First-principles data

[Ru(SO4)2(H2O)4]²⁻ in aqueous solution, octahedral, singlet, ligand bound by 2 sulfuryl O; ligand, in any protonation state: sulfate | ωB97M-V/SMD//B3LYP-D4 with no outer waters | Ru IAO atomic charge: 0.88 e | average charge of one SO4 ligand from intrinsic atomic orbital analysis: -1.60 e | mean IAO partial charge on the H₂O ligands: 0.08 e | maximum hydrogen IAO charge: 0.422 e